First-principles data

At the rev-vdW-DF2 level, indium gallium aluminum arsenide (InGa2AlAs4) (R3m) (remark: doubtful: it includes the strain energy of another functional's geometry) shows a formation energy of -0.30 eV per atom.